DFT results

## clean molybdenum (110) surface, MoO2Cl2 adsorbed on a full inhibitor layer of butylphosphonic acid (bound by BuPO3H2 → PC4H10O3* + ½ H2; 5.9 per nm²), 1.54 nm² periodic slab model
optB88-vdW//r2SCAN+rVV10 results
remark: not checked against measurements; the adsorbed precursor is ionized, so this holds only at about one per cell
adsorption energy for molecular (undissociated) adsorption, negative if favorable: -0.79 eV

## bare Ru(0001) substrate, ordered monolayer of the phosphonic acid C11H25O3P (R-PO(OH)2 → RPO3H* + ½ H2, R = undecyl), 3.97 × 10¹⁴ molecules/cm², 1 per cell
rev-vdW-DF2 results
remark: this kind of calculation missed its lab check; such tilts were far too large
chain tilt angle from the surface normal: 46 deg